DFT results

When AgVTeO6 (P-31c) is calculated with PBEsol with ACBN0's U's, the average ACBN0 Hubbard U on the p orbitals of the most electronegative anion is 7.0 eV.

We ran PBEsol with ACBN0's U's on VRbBr3 (P63/mmc) and found that its average ACBN0 Hubbard U on the p orbitals of the most electronegative anion is 5.6 eV.